{"compound": "indium monosulfide", "space_group": "Pnnm, #58", "system": "+2.4% biaxial strain in the (100) plane", "method": "DFT-PBE", "lowest ω_opt(Γ) (< 0 if imaginary) [cm^-1]": 43.82}
{"compound": "CuAu-ordered GaP0.5As0.5", "space_group": "P-4m2, #115", "system": "-1% biaxial strain in the (001) plane", "method": "GFN1-xTB (tight binding)", "lowest ω_opt(Γ) (< 0 if imaginary) [cm^-1]": 74.30}
{"compound": "ordered Si0.5Ge0.5", "space_group": "P3m1, #156", "method": "PET-OMAD-S (machine-learned potential)", "lowest ω_opt(Γ) (< 0 if imaginary) [cm^-1]": 66.08}
{"compound": "HfZr2VO8", "space_group": "Amm2, #38", "method": "CHGNet 0.3.0 (machine-learned potential)", "lowest ω_opt(Γ) (< 0 if imaginary) [cm^-1]": -197.1}
{"compound": "Pb3ZrTi2O9", "space_group": "P-3m1, #164", "method": "SevenNet-l3i5 (machine-learned potential)", "lowest ω_opt(Γ) (< 0 if imaginary) [cm^-1]": -132.5}
{"compound": "w-boron nitride", "space_group": "P6_3mc, #186", "system": "+1% biaxial strain in the (0001) plane", "expt.": "unstrained BN (zincblende, F-43m): electronic permittivity 4.5", "method": "DFT-PBE", "lowest ω_opt(Γ) (< 0 if imaginary) [cm^-1]": 472.6, "average high-frequency dielectric constant": 4.570}
{"compound": "CaTiO2Cl2", "space_group": "Pmm2, #25", "method": "PBE+D3(BJ)", "lowest ω_opt(Γ) (< 0 if imaginary) [cm^-1]": -211.1}
{"compound": "antimony telluride", "space_group": "R-3m, #166", "system": "at 3 GPa", "method": "PBE+D3(BJ)", "lowest ω_opt(Γ) (< 0 if imaginary) [cm^-1]": 59.45}
{"compound": "Na3BiO4", "space_group": "Cmmm, #65", "method": "DFT-PBEsol", "lowest ω_opt(Γ) (< 0 if imaginary) [cm^-1]": 34.23}
{"compound": "ruthenium", "method": "DFT-PBE", "lowest ω_opt(Γ) (< 0 if imaginary) [cm^-1]": 187.2}
{"compound": "NaCl-type strontium telluride", "system": "+3% biaxial strain in the (001) plane, other dimensions held", "method": "DFT-PBEsol", "lowest ω_opt(Γ) (< 0 if imaginary) [cm^-1]": 95.33, "average high-frequency dielectric constant": 6.028}
{"compound": "alpha-beryllium oxide", "system": "+1.2% biaxial strain in the (0001) plane", "expt.": "unstrained BeO (alpha, P63mc): electronic permittivity 3 (300 K, approximate)", "method": "DFT-PBE", "lowest ω_opt(Γ) (< 0 if imaginary) [cm^-1]": 329.8, "average high-frequency dielectric constant": 3.100}
{"compound": "half-Heusler lithium zinc arsenide", "method": "DFT-PBE", "lowest ω_opt(Γ) (< 0 if imaginary) [cm^-1]": 172.5}
{"compound": "Cd2AsBr", "system": "atomically thin sheet", "method": "DFT-PBE", "remark": "doubtful: the k-mesh, or the interpolation on it, may be too coarse", "lowest ω_opt(Γ) (< 0 if imaginary) [cm^-1]": 32.52}
{"compound": "titanium nitride", "system": "+2% uniaxial strain along [001], other dimensions held", "method": "PBE+D3(BJ)-ATM", "lowest ω_opt(Γ) (< 0 if imaginary) [cm^-1]": 471.4}
{"compound": "TiVSi4", "space_group": "Amm2, #38", "method": "PET-OMat-S (machine-learned potential)", "lowest ω_opt(Γ) (< 0 if imaginary) [cm^-1]": 174.8}
{"compound": "BiRu2AsO6", "space_group": "R3, #146", "method": "DFT-PBEsol", "lowest ω_opt(Γ) (< 0 if imaginary) [cm^-1]": 86.96}
{"compound": "diruthenium phosphide", "space_group": "Fm-3m, #225", "method": "PET-OMat-S (machine-learned potential)", "lowest ω_opt(Γ) (< 0 if imaginary) [cm^-1]": 187.8}
{"compound": "ordered LiCl0.8Br0.2", "space_group": "I4/mmm, #139", "system": "at 12 GPa", "method": "r²SCAN+rVV10", "lowest ω_opt(Γ) (< 0 if imaginary) [cm^-1]": 81.86}
{"compound": "Cd2HgS3", "space_group": "I-4m2, #119", "system": "+1% biaxial strain in the (001) plane", "method": "DFT-PBEsol", "lowest ω_opt(Γ) (< 0 if imaginary) [cm^-1]": 34.04}
{"compound": "α-LiAlO2", "space_group": "R-3m", "system": "+1% uniaxial strain along [0001]", "method": "PET-OMat-S (machine-learned potential)", "lowest ω_opt(Γ) (< 0 if imaginary) [cm^-1]": 215.7}
{"compound": "3R-tungsten disulfide", "space_group": "R3m, #160", "method": "PET-OMAD-S+D3(BJ) (machine-learned potential)", "lowest ω_opt(Γ) (< 0 if imaginary) [cm^-1]": 290.6}
{"compound": "BaGaGeH", "space_group": "P3m1, #156", "method": "PET-OMat-S (machine-learned potential)", "lowest ω_opt(Γ) (< 0 if imaginary) [cm^-1]": 101.5}
{"compound": "ordered Hg0.25Zn0.75S", "space_group": "Pm, #6", "system": "+3% biaxial strain in the (010) plane", "method": "DFT-PBEsol", "lowest ω_opt(Γ) (< 0 if imaginary) [cm^-1]": 35.04}